Computed values

We ran HSE06 hybrid DFT on a (11-20) slab of CuKCl2 (~10 Å thick, indexed on the ordered crystal's axes, outermost K replaced by Rb) and found that its theoretical band gap E_g is 4.71 eV.